Calculated properties

| formula | symmetry | functional | result |
|---|---|---|---|
| LaY2Cu6 | P6/mmm | r2SCAN | calculated band-gap energy 0.00 eV |
| orthorhombic Au$_{3}$PtSr$_{2}$ | Pmm2, No. 25 | r2SCAN | number of 5d electrons per platinum atom in filled states 9.4; Pt 5d-band center vs. E$_{F}$ (occupied states) -2.35 eV; number of 5d electrons per gold atom in filled states 9.8; Au 5d-band center vs. E$_{F}$ (occupied states) -4.41 eV |
| Y2NbPt3Si4 | P-4m2 | r2SCAN | ρ × λ (worst axis) 171 ×10⁻¹⁶ Ω m² |
| monoclinic SrNi$_{2}$V$_{2}$O$_{8}$·2H$_{2}$O | C2/m, No. 12 | r2SCAN+U | average volume per atom 10.4 A^3/atom |
| trigonal Cu$_{2}$Mg$_{2}$Ca$_{3}$As$_{4}$ | P$\bar{3}$m1, No. 164 | r2SCAN + SOC | band gap E$_{g}$ including spin-orbit coupling (r2SCAN) 0.53 eV |
| tetragonal Pd$_{2}$La$_{2}$O$_{5}$ | P4$_{2}$/m, No. 84 | r2SCAN | slope of E$_{g}$ versus pressure 10.3 meV/GPa; calculated band gap volume deformation potential -1.47 eV; calculated logarithmic volume derivative of the minimum direct bandgap -1.81 eV; K 143 GPa |
| rhombohedral Zn$_{2}$Cu$_{15}$La$_{2}$ | R$\bar{3}$m, No. 166 | r2SCAN | width of the hyperbolic region 0.00 eV; average imaginary part of the interband relative permittivity (800–2500 nm) 59 |
| tetragonal IrThSi$_{3}$ | I4mm, No. 107 | r2SCAN | V$_{zz}$ at the Th nucleus 6.13 ×10²¹ V/m²; Th-site field-gradient asymmetry parameter 0.00; absolute value of eQV_zz/h at the thorium nucleus 461 MHz; highest nuclear quadrupole resonance frequency of thorium 138 MHz |